Computed values

monoclinic HgSe2Te in C2/m, No. 12, atomically thin sheet, 1 ML by MVS → ionization energy 5.91 eV